Calculated properties

Task: estimate the r2SCAN result for Mo substituting for Ni at the (101) twin boundary in MnP-type NiSi (substituting for Ni 1.8 Å from the boundary plane, one solute atom per 1.01 nm²) (remark: not checked against measurements).
Answer: segregation energy from a substitutional site in bulk NiSi (negative if bound) -0.21 eV